Calculated properties

gaseous BBr2I, name: dibromoiodoborane
functional: CCSD(T)//ωB97X-D3(BJ)
vertical ionization energy: 9.82 eV
adiabatic ionization energy: 9.72 eV

tetragonal BaTiO₃(001) film (space group P4mm) between two short-circuited RuO₂-terminated SrRuO₃(001) electrodes, monodomain ferroelectric of 17 cation planes with BaO terminations, biaxially strained by -1%, cubic-perovskite-type SrRuO₃ epitaxially strained to it, atomically sharp interfaces, planes counted from the interface with negative bound polarization charge
functional: r2SCAN+rVV10
remark: not checked against measurements
out-of-plane polar cation-anion offset in cation plane 13: 0.09 Å
out-of-plane polar cation-anion offset in cation plane 14: 0.12 Å
out-of-plane polar cation-anion offset in cation plane 15: 0.09 Å
out-of-plane polar cation-anion offset in cation plane 16: 0.10 Å
out-of-plane polar cation-anion offset in cation plane 17: 0.12 Å

SiBrN(CH₃)₂* → SiN(CH₃)₂* + Br* on the Si-terminated tetragonal WSi₂(112) surface
functional: harmonic transition-state theory on rev-vdW-DF2
remark: this method missed its lab check on barriers
log10 of the forward rate constant in s⁻¹ (200 °C): 9.9
log10 of the forward rate constant in s⁻¹ (300 °C): 10.3
log10 of the forward rate constant in s⁻¹ (400 °C): 10.7
log10 of the backward rate constant in s⁻¹ (300 °C, per site at unit coverages): 8.1

hexagonal LaMgAg (P6̄2m), r2SCAN-relaxed structure
functional: PBEsol + Boltzmann transport with a constant mean free path
remark: the same calculation in r2SCAN missed its lab check
ordinary weak-field Hall coefficient at 295 K (negative if electron-like) (field along a): -0.242 ×10⁻¹⁰ m³/C
ordinary weak-field Hall coefficient at 295 K (negative if electron-like) (field along c): 6.56 ×10⁻¹⁰ m³/C
ordinary weak-field Hall coefficient at 295 K (negative if electron-like) (averaged over directions): 2.03 ×10⁻¹⁰ m³/C

β-Ga2O3 (C2/m), Co on Ga's site, octahedral Ga site, neutral, 1e20 defects/cm³, averaged over directions
functional: r2SCAN + T-matrix and Boltzmann transport
remark: this method missed its lab check
lattice thermal conductivity at 200 K: 29.9 W/(m K)
lattice thermal conductivity at 400 K: 13.0 W/(m K)
lattice thermal conductivity at 600 K: 8.43 W/(m K)

Si(100)-(2×1), with one H on each dimer atom, band of the Mo-Cl stretch of Cl bonded to Mo (mixed with the motion of the slab's own bonds; one mode per cell) at the reacting site after the step Si-H* + MoCl5 → Si-MoCl4* + HCl, 1.2 nm² cell
functional: r2SCAN+rVV10
remark: the product may have lower forms; less sure, as it couples to atoms that were held
harmonic wavenumber: 309 cm-1
harmonic wavenumber with D in place of H: 308 cm-1

cobalt–copper neutral-atom pair in isolation, lowest-energy state found, zero impact parameter, as a function of c.m. collision energy
functional: scalar-relativistic Hartree-Fock
remark: not checked against measurements
distance of closest approach (at 3 eV): 1.814 Å
distance of closest approach (at 10 eV): 1.510 Å
distance of closest approach (at 30 eV): 1.237 Å
distance of closest approach (at 100 eV): 0.963 Å
distance of closest approach (at 300 eV): 0.736 Å
distance of closest approach (at 1000 eV): 0.527 Å

interstitial La solute atom in hydrogen-containing amorphous silicon nitride (SiN:H, 20% H), charge state 0, ground-state site in each structural model, averaged over models
functional: DFT (r2SCAN)
remark: this method missed its lab check; the glass is a bond-switching model; charge or spin leaves the guest in some cells; the guest binds to a flaw of the glass in some cells
distance from La to its nearest atom: 2.46 Å

amorphous InGaZnO_x (In/Ga/Zn molar ratio 4/1/1), O atom (bonded to 3 In at 2.06 to 2.18 Å), quenched structure 1, no defects
functional: LAK on r2SCAN geometries
remark: such values missed their lab check; a learned potential made the glass
quadrupole coupling C_Q of ¹⁷O: 5.32 MHz

amorphous InGaZnO_x (In/Ga/Zn molar ratio 2/2/1), O atom (bonded to 2 Ga and 1 Zn; 2.80 Å from the defect) at interstitial H (charge -1; as H on metal; nearest metals Zn at 1.6 Å, In at 1.9 Å, In at 3.0 Å, Zn at 3.3 Å and Zn at 3.3 Å)
functional: HSE06 on r2SCAN geometries
remark: such values missed their lab check; a learned potential made the glass; usually not the lowest form at this charge; includes a lasting rearrangement of the glass
quadrupole coupling C_Q of ¹⁷O: -5.07 MHz

a-InGaZnO₄ at a low density of 5.53 g/cm³, O atom (bonded to 1 In, 2 Ga and 1 Zn; to 1 In and 2 Ga without the defect; 3.09 Å from the defect) at interstitial H (charge -1; as a hydroxyl; nearest metals Ga at 2.4 Å, In at 2.8 Å, In at 2.8 Å, Ga at 2.9 Å and Zn at 2.9 Å)
functional: HSE06 on r2SCAN geometries
remark: such values missed their lab check; a learned potential made the glass; it may ionize in a larger cell; metals trap two of the electrons, and in HSE06 such forms are almost never as stable as charge +1; includes a lasting rearrangement of the glass
quadrupole coupling C_Q of ¹⁷O: -3.36 MHz

gas-phase DEA pathway of CF₃CF₂CHF₂ with C₂F₅⁻ as the ionic fragment and CHF₂ as the neutral fragment, parent molecule: 1,1,1,2,2,3,3-heptafluoropropane
functional: r2SCAN-D4//ωB97X-D3(BJ)
remark: not checked against measurements
thermochemical threshold energy at 0 K: 1.91 eV

cubic copper (Fm3̄m), freestanding 0.51-nm-thick (110)-oriented thin film, [11̄0] transport, 4 ML slab, 300 K
functional: DFT (r2SCAN)
remark: not checked against measurements
ballistic conductance per width: 8.93 G₀/nm
ballistic conductance per cross-sectional area: 1.37 ×10¹⁵ S/m²
ratio to the bulk's ballistic conductance per area: 1.16
ratio to the bulk's conductivity (at the same constant relaxation time): 1.14

freestanding HfO₂ membrane with (101) faces and 8 cation layers, derived from the polar oIII polymorph (Pca2_1), polar c axis, 1×2 supercell, 3 OH⁻ adsorbed on the positive surface and as many H⁺ on the negative surface per 73 Å² cell
functional: r2SCAN+rVV10
remark: not checked against measurements; includes the effect of the field from its faces' net charge
excess energy per surface area (mean of both faces, relative to the crystal and free H2O at 0 K): 1.407 J/m²
energy relative to the bulk monoclinic (P21/c) phase and free H2O at 0 K: 444.2 meV per cation
energy change from the bare film (per pair of charges put on the faces, taking up H2O, negative if favorable): -2.917 eV

the aqueous cleavage of the Si-O bond of Si(OH)2-O in the ring Si(OH)2O(SiH2O)4 (a cluster model of SiO2) by HF with H3O⁺, 3 further explicit waters, etchant at 1 mol/L, its parts already together, associative path
functional: r2SCAN-D4/SMD//B3LYP-D4
remark: this method missed its lab check; the change with temperature is unreliable
log10 of the Eyring rate per bond in s⁻¹ (80 °C, 1 mol/L of preassociated etchant): 2.0

Rh-on-Rh(211) thermal ALD with the Rh(C₂H₄)₂(acac) half-cycle followed by the SiH₄ half-cycle, doses: 10 Pa for 2 s then 100 Pa for 10 s, with 5 s purges, acac: acetylacetonate
functional: a mean-field microkinetic model on RPBE//rev-vdW-DF2 (worse than guessing on published processes)
remark: this model missed its lab check; every site acts as a step edge in the model; the model has no sink for the precursor's carbon, so any that stays limits growth; saturation is unsure, as dense layers rebuild the surface; no growth of Rh, with solid Si favoured; that may be false, as this functional puts deposition too far uphill; not yet steady
net Rh growth per cycle (300 °C): 0.00 atoms/nm²
net Rh growth per cycle (400 °C): 0.00 atoms/nm²